First-principles data

aqueous [Au(C6H5N3)(H2O)]⁺, linear, singlet, ligand bound by 1 ring N, protonated at ring N; ligand, in any protonation state: benzotriazole
functional: ωB97M-V/SMD//B3LYP-D4 with no outer waters
WBI between Au and the donor N atom in the ligand ring: 0.45
Au–O(H2O) WBI: 0.28

aqueous [Au(C$_3$H$_4$N$_2$)(OH)] complex, linear, singlet, ligand bound by 1 ring N, protonated at ring N; ligand, in any protonation state: pyrazole
functional: ωB97M-V/SMD//B3LYP-D4 with no outer waters
WBI between Au and the donor N atom in the ligand ring: 0.39
Wiberg bond index (WBI) between Au and the hydroxo ligand: 0.43